Calculated properties

- MoReSe<sub>6</sub>Ta (#8), shear strain of +0.75% between the [001] and [010] directions: SevenNet-0+D3(BJ) (machine-learned potential) E<sub>strained</sub> − E<sub>unstrained</sub> 0.049 meV atom⁻¹, shearing stress (τ) 0.103 GPa
- LaCuGe (P-6m2), -0.75% biaxial strain in the (0001) plane: GGA-PBEsol (remark: without LO-TO splitting) highest Γ-point phonon frequency 232 cm-1
- AgGe2As3 (Imm2): r2SCAN meta-GGA DOS within ~0.2 eV of E<sub>F</sub> 0.126 states/eV per atom
- Mg2AgF5 (Cmcm), +1% biaxial strain in the (001) plane: HSE06 hybrid DFT unit-cell parameter a 3.935 Å, unit cell dimension b 10.42 Å, cell length c 10.02 Å, density ρ 4.066 g/cm3, average nearest-neighbor distance 2.048 Å, shortest Ag nearest-neighbour distance 2.426 Å
- CdCu<sub>4</sub>Ti (#216): GGA-PBEsol DOS within ~0.2 eV of E<sub>F</sub> 0.349 states/eV per atom, Hill shear modulus 70.44 GPa, E<sub>Hill</sub> 182.3 GPa, elastic stiffness coefficient c<sub>11</sub> 224.3 GPa, elastic stiffness coefficient c<sub>12</sub> 109.2 GPa, elastic stiffness coefficient c<sub>44</sub> 80.63 GPa
- AgGa<sub>2</sub>PSe<sub>2</sub> (#119): r2SCAN meta-GGA median energy of optical transitions 4.857 eV
- Fe<sub>6</sub>SiSn (#123), opposite spins on successive (100) layers: PBEsol+SOC computed electronic band gap 0.00 eV
- Cu<sub>2</sub>GaTe<sub>4</sub>Zn (#40): WC (remark: doubtful: it includes the strain energy of another functional's geometry) E − E(I-42m ordering) 6.494 meV atom⁻¹
- S<sub>2</sub>Se<sub>2</sub>TeZn<sub>5</sub> (#2): r2SCAN meta-GGA (remark: doubtful: it includes the strain energy of another functional's geometry) formation energy -0.52 eV/atom
- Bi<sub>2</sub>NiO<sub>9</sub>Sr<sub>3</sub> (#164): PBEsol+DMFT max. long-lived d moment (PM state) 0.241 μ_B, max. instantaneous d moment 1.304 μ_B, quasiparticle mass enhancement 1.573
- FeAl (Pm-3m), -0.8% biaxial strain in the (111) plane: GGA-PBEsol net magnetization 0.33 μB/atom
- Hf<sub>10</sub>In<sub>6</sub>N (#162): PET-OMat-S (machine-learned potential) (remark: without LO-TO splitting) highest Γ-point phonon frequency 369 cm-1